First-principles data

KO in P63/mmc
functional: PBEsol
incompressibility: 32 GPa

ordered Zn<sub>0.5</sub>Cd<sub>0.5</sub>Se in P-4m2
functional: PET-OMAD-S (machine-learned potential)
incompressibility: 56 GPa

barium trisulfide in P-42<sub>1</sub>m, -1% biaxial strain parallel to (110)
functional: PBEsol
incompressibility: 44 GPa

aluminum, at a pressure of 12 GPa
functional: PET-OMAD-S (machine-learned potential)
incompressibility: 124 GPa
expt.: Al (Fm-3m) at ambient pressure: bulk modulus = 72 GPa (298 K)

TiAl<sub>2</sub>B<sub>6</sub> in R-3m
functional: LDA
incompressibility: 226 GPa

TaNb3P4 in C2
functional: PET-OMAD-S (machine-learned potential)
incompressibility: 183 GPa

NiAg2Al in F-43m, on the lattice of NiCu2Al
functional: r2SCAN
incompressibility: 384 GPa

ZnIn<sub>2</sub> in Fm-3m
functional: PBEsol
incompressibility: 50 GPa

ZrWC in P3m1
functional: PBEsol
incompressibility: 231 GPa

ordered Mg<sub>0.25</sub>Cd<sub>0.75</sub>Ag in Im-3m
functional: PET-OMAD-S (machine-learned potential)
incompressibility: 84 GPa

GaBSb<sub>2</sub> in P-4m2
functional: PBEsol
incompressibility: 72 GPa

ordered Hf<sub>0.5</sub>Ti<sub>0.5</sub>N in P-6m2
functional: PBEsol
incompressibility: 279 GPa